Computed values

1. the reaction MoO2Cl2* → MoO2Cl* + Cl* on Si-terminated Mo3Si(110) precovered with 7.4 CH3 per nm², 1.35 nm² cell: r²SCAN+rVV10//rev-vdW-DF2 (remark: the same calculation in rev-vdW-DF2 missed its lab check on clean surfaces' barriers; the layer has a lower arrangement that the search missed; the saddle has no imaginary mode on a rigid slab; the surface itself rearranges; the layer rearranges into a higher form than its reference, and a lower one may exist) transition-state energy relative to the gas-phase reactant -0.80 eV, coverage-induced shift of the transition-state energy from its clean-surface value, both relative to the gas phase 2.09 eV
2. In dangling bond with two As and two O back-bonds close to the interface between Al<sub>2</sub>O<sub>3</sub> and the In-terminated InAs(001) surface, 1.0 Å into the InAs from interface 1, the upper cation-terminated (001) face of InAs against Al2O3, total charge 0, reaction: In• + NH3 → In-NH2 + H: DFT-r2SCAN (remark: one path at one site in one model; an end point may not be fully relaxed; may include a change elsewhere in the stack; the released atom ends up bonded, not free; not checked against measurements) activation energy of the reverse reaction 0.97 eV
3. polar orthorhombic ZrO<sub>2</sub> (space group 29) with cation-site Eu at 6.25% and compensating O vacancies on 1.56% of the O sublattice, 0 GPa, one Zr<sub>30</sub>Eu<sub>2</sub>O<sub>63</sub> quasirandom supercell, spatially uniform +P to −P switching, cross-plane oxygen motion through Pbcm: DFT (LDA) (remark: the same calculation in r2SCAN+rVV10 missed its lab check; real films switch at far lower fields) intrinsic coercive field from the maximum slope of the switching path, forward 16.7 MV/cm, intrinsic coercive field for backward switching, from the steepest slope of the energy path 14.6 MV/cm
4. Ir(211) (stepped surface) with Sc on one top-plane Ir site: BEEF-vdW on rescaled rev-vdW-DF2 geometries (remark: the same calculation in rev-vdW-DF2 missed its lab check on pure metals; run without spin, though it may be magnetic) energy to replace one iridium atom with scandium using the elemental solids as reservoirs -3.01 eV, segregation energy E<sub>seg</sub> with respect to the same type of site at a depth of 4.6 Å (negative if this site is favoured) -1.08 eV